## NiIn2Bi2 (I4mm)
LDA results
N(E) within ~0.2 eV of E_F: 0.536 states/eV per atom